Q: What does DFT (PBE) give for W3Mo4 (Fmmm) (-0.8% biaxial strain in the (001) plane)?
A: The length of lattice vector a is 3.148 angstrom, the b-axis lattice constant is 4.453 angstrom, the unit-cell parameter c is 31.62 angstrom, the crystal density is 14.02 g cm⁻³, the nearest-neighbor distance averaged over all atoms is 2.727 angstrom and the minimum distance from W to its nearest neighbors is 2.727 angstrom.